Relaxed structures from a DFT study of NH3 adsorbed on Ir(211) precovered with 1.6 hfac per nm²

They can include metastable forms and reference structures, such as a clean host or a free molecule. Learned potentials proposed many of the starting structures, and made any amorphous part.

A slab (C15F18H6Ir120NO6), relaxed in rev-vdW-DF2 with the first 60 atoms held:
166
Lattice="13.643 0 0 -2.7286 13.3674 0 0 0 27.5" pbc="T T F"
Ir 6.822 0 6
Ir -0.273 1.337 6
Ir 6.276 2.674 6
Ir -0.819 4.01 6
Ir 5.73 5.347 6
Ir -1.364 6.684 6
Ir 5.184 8.02 6
Ir -1.91 9.357 6
Ir 4.639 10.694 6
Ir -2.456 12.031 6
Ir 2.183 0.446 6.788
Ir 8.732 1.782 6.788
Ir 1.637 3.119 6.788
Ir 8.186 4.456 6.788
Ir 1.091 5.792 6.788
Ir 7.64 7.129 6.788
Ir 0.546 8.466 6.788
Ir 7.094 9.803 6.788
Ir 0 11.139 6.788
Ir 6.549 12.476 6.788
Ir 11.187 0.891 7.575
Ir 4.093 2.228 7.575
Ir 10.642 3.565 7.575
Ir 3.547 4.901 7.575
Ir 10.096 6.238 7.575
Ir 3.002 7.575 7.575
Ir 9.55 8.912 7.575
Ir 2.456 10.248 7.575
Ir 9.004 11.585 7.575
Ir 1.91 12.922 7.575
Ir 0 0 8.363
Ir 6.549 1.337 8.363
Ir -0.546 2.674 8.363
Ir 6.003 4.01 8.363
Ir -1.091 5.347 8.363
Ir 5.457 6.684 8.363
Ir -1.637 8.02 8.363
Ir 4.912 9.357 8.363
Ir -2.183 10.694 8.363
Ir 4.366 12.031 8.363
Ir 9.004 0.446 9.151
Ir 1.91 1.782 9.151
Ir 8.459 3.119 9.151
Ir 1.364 4.456 9.151
Ir 7.913 5.792 9.151
Ir 0.819 7.129 9.151
Ir 7.367 8.466 9.151
Ir 0.273 9.803 9.151
Ir 6.822 11.139 9.151
Ir -0.273 12.476 9.151
Ir 4.366 0.891 9.938
Ir 10.914 2.228 9.938
Ir 3.82 3.565 9.938
Ir 10.369 4.901 9.938
Ir 3.274 6.238 9.938
Ir 9.823 7.575 9.938
Ir 2.729 8.912 9.938
Ir 9.277 10.248 9.938
Ir 2.183 11.585 9.938
Ir 8.732 12.922 9.938
Ir 13.341 1.331 10.718
Ir 6.251 2.666 10.718
Ir 12.797 4.003 10.713
Ir 5.706 5.34 10.71
Ir 12.241 6.676 10.714
Ir 5.153 8.02 10.718
Ir 11.708 9.354 10.717
Ir 4.608 10.691 10.717
Ir 11.155 12.022 10.72
Ir 4.059 13.361 10.72
Ir 8.168 4.453 11.45
Ir 2.143 0.437 11.465
Ir 8.703 1.778 11.455
Ir 1.614 3.109 11.452
Ir 1.059 5.785 11.454
Ir 7.612 7.124 11.458
Ir 0.515 8.454 11.46
Ir 7.074 9.801 11.459
Ir -0.024 11.136 11.458
Ir 6.518 12.472 11.453
Ir 11.186 0.888 12.271
Ir 4.099 2.237 12.298
Ir 10.641 3.562 12.288
Ir 3.555 4.901 12.259
Ir 10.105 6.235 12.337
Ir 3.019 7.564 12.312
Ir 9.562 8.918 12.281
Ir 2.465 10.237 12.282
Ir 9.007 11.582 12.334
Ir 1.906 12.952 12.302
Ir 6.562 1.349 13.146
Ir -0.532 2.676 13.113
Ir 6.009 4.014 13.109
Ir -1.078 5.358 13.121
Ir 5.472 6.684 13.113
Ir -1.632 8.013 13.092
Ir 4.927 9.365 13.133
Ir -2.173 10.685 13.12
Ir 4.354 12.027 13.138
Ir 10.9 13.355 13.129
Ir 7.34 8.449 13.743
Ir 8.954 0.426 13.761
Ir 1.869 1.755 13.766
Ir 8.421 3.122 13.767
Ir 1.317 4.448 13.758
Ir 7.916 5.788 13.771
Ir 0.823 7.123 13.782
Ir 0.257 9.796 13.775
Ir 6.783 11.168 13.774
Ir -0.298 12.466 13.783
Ir 3.185 6.192 14.542
Ir 2.078 11.562 14.5
Ir 4.303 0.864 14.555
Ir 10.87 2.216 14.565
Ir 3.746 3.558 14.558
Ir 10.309 4.864 14.553
Ir 9.749 7.544 14.628
Ir 2.668 8.919 14.562
Ir 9.181 10.244 14.611
Ir 8.648 12.917 14.571
O 11.381 8.153 16.042
C 11.831 2.514 16.415
C 4.213 4.47 16.405
O 3.777 5.763 16.433
O 8.744 7.95 16.372
O 11.337 0.131 16.505
C 10.851 1.398 16.523
H 12.866 2.15 16.498
O 10.927 4.764 16.522
C 8.741 9.294 16.493
O 4.026 1.111 16.604
C 3.192 3.397 16.599
F 6.455 5.263 16.621
N 3.191 8.833 16.637
C 11.21 9.253 16.618
C 10.01 10.048 16.591
H 3.98 9.463 16.821
F 6.129 3.111 16.872
H 2.228 3.82 16.91
H 3.477 7.883 16.915
F 6.383 9.306 16.882
F 8.641 0.658 17.014
C 11.644 3.845 16.986
C 5.586 4.334 17.065
H 10.016 10.989 17.146
C 3.426 2.073 17.15
H 2.401 9.12 17.224
F -0.139 9.062 17.299
F -1.043 11.054 17.338
C 9.614 1.506 17.413
F 9.097 2.757 17.429
C 7.577 9.749 17.376
C -1.283 9.739 17.527
F 7.498 11.085 17.499
F 0.117 4.529 17.786
F 1.415 1.422 18.196
C 12.493 4.229 18.209
F 5.459 4.511 18.409
C 2.717 1.728 18.472
F 7.705 9.225 18.619
F 9.933 1.184 18.692
F 12.008 5.298 18.848
F -1.623 9.557 18.824
F 3.272 0.676 19.085
F 12.588 3.202 19.076
F 2.717 2.777 19.32

A slab (C15F18H6Ir120NO6), relaxed in rev-vdW-DF2 with the first 60 atoms held:
166
Lattice="13.643 0 0 -2.7286 13.3674 0 0 0 27.5" pbc="T T F"
Ir 6.822 0 6
Ir -0.273 1.337 6
Ir 6.276 2.674 6
Ir -0.819 4.01 6
Ir 5.73 5.347 6
Ir -1.364 6.684 6
Ir 5.184 8.02 6
Ir -1.91 9.357 6
Ir 4.639 10.694 6
Ir -2.456 12.031 6
Ir 2.183 0.446 6.788
Ir 8.732 1.782 6.788
Ir 1.637 3.119 6.788
Ir 8.186 4.456 6.788
Ir 1.091 5.792 6.788
Ir 7.64 7.129 6.788
Ir 0.546 8.466 6.788
Ir 7.094 9.803 6.788
Ir 0 11.139 6.788
Ir 6.549 12.476 6.788
Ir 11.187 0.891 7.575
Ir 4.093 2.228 7.575
Ir 10.642 3.565 7.575
Ir 3.547 4.901 7.575
Ir 10.096 6.238 7.575
Ir 3.002 7.575 7.575
Ir 9.55 8.912 7.575
Ir 2.456 10.248 7.575
Ir 9.004 11.585 7.575
Ir 1.91 12.922 7.575
Ir 0 0 8.363
Ir 6.549 1.337 8.363
Ir -0.546 2.674 8.363
Ir 6.003 4.01 8.363
Ir -1.091 5.347 8.363
Ir 5.457 6.684 8.363
Ir -1.637 8.02 8.363
Ir 4.912 9.357 8.363
Ir -2.183 10.694 8.363
Ir 4.366 12.031 8.363
Ir 9.004 0.446 9.151
Ir 1.91 1.782 9.151
Ir 8.459 3.119 9.151
Ir 1.364 4.456 9.151
Ir 7.913 5.792 9.151
Ir 0.819 7.129 9.151
Ir 7.367 8.466 9.151
Ir 0.273 9.803 9.151
Ir 6.822 11.139 9.151
Ir -0.273 12.476 9.151
Ir 4.366 0.891 9.938
Ir 10.914 2.228 9.938
Ir 3.82 3.565 9.938
Ir 10.369 4.901 9.938
Ir 3.274 6.238 9.938
Ir 9.823 7.575 9.938
Ir 2.729 8.912 9.938
Ir 9.277 10.248 9.938
Ir 2.183 11.585 9.938
Ir 8.732 12.922 9.938
Ir 13.341 1.328 10.717
Ir 6.252 2.665 10.719
Ir 12.799 4.002 10.713
Ir 5.706 5.341 10.711
Ir 12.243 6.679 10.713
Ir 5.152 8.02 10.719
Ir 11.707 9.351 10.719
Ir 4.608 10.689 10.722
Ir 11.156 12.024 10.718
Ir 4.061 13.359 10.721
Ir 1.618 3.111 11.449
Ir 8.168 4.45 11.445
Ir 2.151 0.442 11.457
Ir 8.707 1.771 11.453
Ir 1.056 5.783 11.454
Ir 7.61 7.124 11.463
Ir 0.514 8.456 11.464
Ir 7.071 9.804 11.459
Ir -0.027 11.134 11.46
Ir 6.519 12.47 11.456
Ir 11.191 0.885 12.302
Ir 4.101 2.24 12.302
Ir 10.646 3.566 12.265
Ir 3.554 4.906 12.262
Ir 10.109 6.237 12.32
Ir 3.012 7.567 12.317
Ir 9.555 8.927 12.288
Ir 2.461 10.237 12.289
Ir 9.003 11.588 12.338
Ir 1.911 12.949 12.301
Ir 0 -0.001 13.125
Ir 6.562 1.347 13.142
Ir -0.531 2.675 13.121
Ir 6.016 4.026 13.115
Ir -1.087 5.353 13.117
Ir 5.468 6.683 13.108
Ir 12.003 8.014 13.126
Ir 4.924 9.357 13.145
Ir -2.172 10.696 13.114
Ir 4.356 12.024 13.142
Ir 8.955 0.416 13.767
Ir 1.868 1.759 13.763
Ir 8.411 3.12 13.756
Ir 1.322 4.447 13.755
Ir 7.929 5.786 13.774
Ir 0.811 7.12 13.78
Ir 7.331 8.458 13.762
Ir 0.244 9.8 13.781
Ir 6.779 11.141 13.78
Ir -0.295 12.472 13.776
Ir 3.183 6.193 14.546
Ir 2.077 11.565 14.501
Ir 4.301 0.867 14.554
Ir 10.84 2.22 14.553
Ir 3.756 3.559 14.568
Ir 10.283 4.862 14.567
Ir 9.769 7.562 14.556
Ir 2.649 8.915 14.564
Ir 9.222 10.237 14.618
Ir 8.66 12.917 14.553
C 11.324 3.126 16.398
O 10.909 4.414 16.422
C 4.21 4.493 16.418
O 3.734 5.773 16.446
F 6.444 5.331 16.535
O 9.495 7.951 16.49
O -1.517 9.175 16.469
O 4.086 1.109 16.608
C 10.293 2.059 16.596
C 3.235 3.383 16.615
C 9.081 9.235 16.562
C 10.01 10.354 16.619
O 8.447 13.171 16.604
F -0.095 3.947 16.658
N 2.73 8.779 16.701
F 13.273 1.781 16.822
C 11.467 10.156 16.762
F -1.728 12.537 16.841
H 9.335 2.485 16.923
F 6.162 3.194 16.925
H 2.253 3.761 16.925
F 6.825 8.49 16.854
H 3.104 7.868 17.001
C 12.694 2.98 17.064
C 5.599 4.421 17.055
H 1.787 8.889 17.092
H 3.327 9.516 17.091
H 9.626 11.256 17.106
C 10.576 0.757 17.17
C 3.541 2.075 17.192
C 7.763 9.343 17.338
F 7.232 10.588 17.315
F -0.119 11.19 17.464
C -1.454 11.358 17.455
F 12.565 3.101 18.41
F 5.502 4.683 18.384
F 6.024 13.275 18.409
C 10.001 0.428 18.558
F 7.968 9.015 18.637
C 3.114 1.806 18.65
F -1.873 11.46 18.741
F 3.116 0.498 18.94
F 1.871 2.292 18.875
F 8.029 12.896 19.205
F 9.896 1.534 19.32
F 3.963 2.433 19.498

A slab (C15F18H6Ir120NO6), relaxed in rev-vdW-DF2 with the first 60 atoms held:
166
Lattice="13.643 0 0 -2.7286 13.3674 0 0 0 27.5" pbc="T T F"
Ir 6.822 0 6
Ir -0.273 1.337 6
Ir 6.276 2.674 6
Ir -0.819 4.01 6
Ir 5.73 5.347 6
Ir -1.364 6.684 6
Ir 5.184 8.02 6
Ir -1.91 9.357 6
Ir 4.639 10.694 6
Ir -2.456 12.031 6
Ir 2.183 0.446 6.788
Ir 8.732 1.782 6.788
Ir 1.637 3.119 6.788
Ir 8.186 4.456 6.788
Ir 1.091 5.792 6.788
Ir 7.64 7.129 6.788
Ir 0.546 8.466 6.788
Ir 7.094 9.803 6.788
Ir 0 11.139 6.788
Ir 6.549 12.476 6.788
Ir 11.187 0.891 7.575
Ir 4.093 2.228 7.575
Ir 10.642 3.565 7.575
Ir 3.547 4.901 7.575
Ir 10.096 6.238 7.575
Ir 3.002 7.575 7.575
Ir 9.55 8.912 7.575
Ir 2.456 10.248 7.575
Ir 9.004 11.585 7.575
Ir 1.91 12.922 7.575
Ir 0 0 8.363
Ir 6.549 1.337 8.363
Ir -0.546 2.674 8.363
Ir 6.003 4.01 8.363
Ir -1.091 5.347 8.363
Ir 5.457 6.684 8.363
Ir -1.637 8.02 8.363
Ir 4.912 9.357 8.363
Ir -2.183 10.694 8.363
Ir 4.366 12.031 8.363
Ir 9.004 0.446 9.151
Ir 1.91 1.782 9.151
Ir 8.459 3.119 9.151
Ir 1.364 4.456 9.151
Ir 7.913 5.792 9.151
Ir 0.819 7.129 9.151
Ir 7.367 8.466 9.151
Ir 0.273 9.803 9.151
Ir 6.822 11.139 9.151
Ir -0.273 12.476 9.151
Ir 4.366 0.891 9.938
Ir 10.914 2.228 9.938
Ir 3.82 3.565 9.938
Ir 10.369 4.901 9.938
Ir 3.274 6.238 9.938
Ir 9.823 7.575 9.938
Ir 2.729 8.912 9.938
Ir 9.277 10.248 9.938
Ir 2.183 11.585 9.938
Ir 8.732 12.922 9.938
Ir 13.341 1.327 10.719
Ir 6.252 2.665 10.717
Ir 12.798 4.001 10.711
Ir 5.706 5.339 10.711
Ir 12.241 6.678 10.711
Ir 5.153 8.018 10.716
Ir 11.708 9.355 10.719
Ir 4.608 10.691 10.717
Ir 11.154 12.024 10.721
Ir 4.059 13.36 10.721
Ir 1.617 3.109 11.449
Ir 8.17 4.452 11.447
Ir 2.15 0.439 11.46
Ir 8.707 1.773 11.456
Ir 1.053 5.783 11.454
Ir 7.613 7.122 11.457
Ir 0.517 8.456 11.459
Ir 7.071 9.804 11.458
Ir -0.029 11.136 11.458
Ir 6.519 12.473 11.454
Ir 11.191 0.887 12.306
Ir 4.101 2.238 12.3
Ir 10.647 3.564 12.267
Ir 3.552 4.901 12.258
Ir 10.11 6.245 12.334
Ir 3.015 7.564 12.311
Ir 9.56 8.924 12.282
Ir 2.462 10.239 12.283
Ir 9 11.589 12.343
Ir 1.905 12.951 12.301
Ir 6.562 1.348 13.145
Ir -0.531 2.677 13.119
Ir 6.013 4.019 13.107
Ir -1.085 5.355 13.115
Ir 5.472 6.681 13.11
Ir -1.632 8.015 13.095
Ir 4.92 9.357 13.131
Ir -2.179 10.69 13.125
Ir 4.35 12.028 13.14
Ir -2.729 13.363 13.132
Ir 7.33 8.451 13.739
Ir 8.954 0.417 13.77
Ir 1.868 1.758 13.763
Ir 8.412 3.123 13.759
Ir 1.322 4.448 13.754
Ir 7.938 5.787 13.771
Ir 0.819 7.124 13.781
Ir 0.253 9.797 13.775
Ir 6.761 11.152 13.774
Ir -0.297 12.467 13.783
Ir 3.185 6.193 14.54
Ir 2.078 11.562 14.5
Ir 4.302 0.865 14.554
Ir 10.849 2.22 14.559
Ir 3.756 3.559 14.56
Ir 10.286 4.857 14.567
Ir 9.77 7.55 14.622
Ir 2.662 8.917 14.56
Ir 9.154 10.237 14.616
Ir 8.661 12.914 14.56
O 11.397 8.252 16.058
C 11.36 3.145 16.392
O 10.923 4.428 16.421
C 4.229 4.486 16.402
O 3.775 5.772 16.432
O 8.782 7.895 16.372
C 8.695 9.236 16.487
O 4.086 1.119 16.606
C 10.352 2.062 16.61
C 3.232 3.392 16.604
F -0.072 4.014 16.607
F 6.453 5.331 16.618
N 3.16 8.824 16.642
C 11.163 9.338 16.633
C 9.912 10.057 16.622
O 8.543 13.191 16.621
F -0.295 1.844 16.794
F 6.188 3.169 16.846
H 3.965 9.432 16.829
H 2.264 3.793 16.926
H 3.419 7.868 16.926
F 6.354 8.958 16.855
H 9.392 2.468 16.957
C 12.745 3.032 17.034
C 5.61 4.377 17.053
C 10.688 0.776 17.198
C 3.525 2.087 17.18
H 2.374 9.135 17.221
H 9.859 10.993 17.186
F -0.167 9.311 17.277
C 7.463 9.601 17.318
F 7.186 10.919 17.327
F -1.199 11.241 17.291
C -1.349 9.917 17.511
F 12.641 3.161 18.382
F 5.484 4.534 18.4
F 8.927 0.027 18.585
C 10.205 0.489 18.632
F 2.142 0.754 18.58
C 3.041 1.763 18.606
F 7.637 9.212 18.604
F -1.655 9.743 18.818
F 2.456 2.831 19.187
F 8.24 12.934 19.239
F 4.081 1.378 19.375
F 10.206 1.61 19.38

A slab (C15F18H6Ir120NO6), relaxed in rev-vdW-DF2 with the first 60 atoms held:
166
Lattice="13.643 0 0 -2.7286 13.3674 0 0 0 27.5" pbc="T T F"
Ir 6.822 0 6
Ir -0.273 1.337 6
Ir 6.276 2.674 6
Ir -0.819 4.01 6
Ir 5.73 5.347 6
Ir -1.364 6.684 6
Ir 5.184 8.02 6
Ir -1.91 9.357 6
Ir 4.639 10.694 6
Ir -2.456 12.031 6
Ir 2.183 0.446 6.788
Ir 8.732 1.782 6.788
Ir 1.637 3.119 6.788
Ir 8.186 4.456 6.788
Ir 1.091 5.792 6.788
Ir 7.64 7.129 6.788
Ir 0.546 8.466 6.788
Ir 7.094 9.803 6.788
Ir 0 11.139 6.788
Ir 6.549 12.476 6.788
Ir 11.187 0.891 7.575
Ir 4.093 2.228 7.575
Ir 10.642 3.565 7.575
Ir 3.547 4.901 7.575
Ir 10.096 6.238 7.575
Ir 3.002 7.575 7.575
Ir 9.55 8.912 7.575
Ir 2.456 10.248 7.575
Ir 9.004 11.585 7.575
Ir 1.91 12.922 7.575
Ir 0 0 8.363
Ir 6.549 1.337 8.363
Ir -0.546 2.674 8.363
Ir 6.003 4.01 8.363
Ir -1.091 5.347 8.363
Ir 5.457 6.684 8.363
Ir -1.637 8.02 8.363
Ir 4.912 9.357 8.363
Ir -2.183 10.694 8.363
Ir 4.366 12.031 8.363
Ir 9.004 0.446 9.151
Ir 1.91 1.782 9.151
Ir 8.459 3.119 9.151
Ir 1.364 4.456 9.151
Ir 7.913 5.792 9.151
Ir 0.819 7.129 9.151
Ir 7.367 8.466 9.151
Ir 0.273 9.803 9.151
Ir 6.822 11.139 9.151
Ir -0.273 12.476 9.151
Ir 4.366 0.891 9.938
Ir 10.914 2.228 9.938
Ir 3.82 3.565 9.938
Ir 10.369 4.901 9.938
Ir 3.274 6.238 9.938
Ir 9.823 7.575 9.938
Ir 2.729 8.912 9.938
Ir 9.277 10.248 9.938
Ir 2.183 11.585 9.938
Ir 8.732 12.922 9.938
Ir 13.345 1.329 10.714
Ir 6.251 2.668 10.712
Ir 12.789 4.005 10.714
Ir 5.699 5.348 10.717
Ir 12.253 6.68 10.72
Ir 5.155 8.012 10.72
Ir 11.702 9.35 10.72
Ir 4.605 10.688 10.72
Ir 11.16 12.023 10.717
Ir 4.069 13.358 10.717
Ir 8.712 1.778 11.444
Ir 2.164 0.437 11.451
Ir 1.601 3.109 11.455
Ir 8.154 4.45 11.463
Ir 1.058 5.783 11.466
Ir 7.619 7.13 11.457
Ir 0.517 8.463 11.462
Ir 7.063 9.797 11.457
Ir -0.031 11.135 11.46
Ir 6.526 12.467 11.451
Ir 11.191 0.894 12.263
Ir 4.102 2.223 12.263
Ir 10.657 3.567 12.321
Ir 3.561 4.882 12.293
Ir 10.101 6.254 12.289
Ir 2.999 7.594 12.284
Ir 9.546 8.917 12.336
Ir 2.456 10.266 12.326
Ir 9.013 11.58 12.302
Ir 1.917 12.923 12.299
Ir 0.016 0.006 13.123
Ir 6.561 1.352 13.11
Ir -0.543 2.679 13.116
Ir 6.006 4.008 13.109
Ir -1.09 5.347 13.123
Ir -1.632 8.024 13.12
Ir 4.906 9.352 13.127
Ir -2.178 10.69 13.128
Ir 4.385 12.043 13.141
Ir 5.466 6.683 13.154
Ir 8.956 0.449 13.752
Ir 1.873 1.783 13.761
Ir 8.475 3.114 13.773
Ir 1.37 4.443 13.786
Ir 7.869 5.784 13.76
Ir 0.793 7.123 13.786
Ir 7.322 8.466 13.779
Ir 0.249 9.793 13.781
Ir 6.774 11.113 13.764
Ir -0.32 12.456 13.764
Ir 3.173 6.216 14.499
Ir 2.117 11.587 14.537
Ir 8.651 12.919 14.549
Ir 4.306 0.882 14.561
Ir 10.829 2.191 14.566
Ir 3.737 3.554 14.578
Ir 10.315 4.891 14.556
Ir 9.752 7.563 14.617
Ir 2.666 8.877 14.561
Ir 9.202 10.244 14.554
C 11.853 0.446 16.398
O 11.457 1.739 16.42
C 4.852 1.79 16.381
O 4.425 3.074 16.411
F 7.101 2.586 16.547
O 10.055 5.282 16.492
O -0.993 6.637 16.525
C 3.838 0.708 16.624
C 9.593 6.549 16.558
C 10.472 7.704 16.64
O 8.928 10.497 16.6
O 1.953 11.802 16.598
C 8.069 12.765 16.587
F 0.448 1.222 16.686
N 3.019 9.01 16.665
F 6.791 0.434 16.817
F 7.362 5.72 16.802
C 11.933 7.576 16.813
F -1.281 9.951 16.783
F 11.037 12.43 16.82
H 4.027 8.975 16.851
H 7.117 13.213 16.9
H 2.891 1.129 16.991
C 6.242 1.663 17.015
H 2.646 9.893 17.042
C 13.214 0.27 17.074
H 10.034 8.584 17.121
C 8.3 11.448 17.143
H 2.57 8.235 17.162
C 1.412 12.776 17.196
C 8.251 6.61 17.299
F 7.676 7.837 17.253
C -1.078 8.827 17.51
F 0.255 8.681 17.679
F 6.369 10.576 18.195
F 13.077 0.375 18.422
F 6.149 1.843 18.357
C 7.609 11.088 18.467
F 8.44 6.304 18.606
F -0.385 12.245 18.646
C 0.949 12.483 18.634
F -1.629 9.021 18.731
F 1.572 11.398 19.137
F 8.297 10.165 19.154
F 7.435 12.171 19.248
F 3.918 0.162 19.445
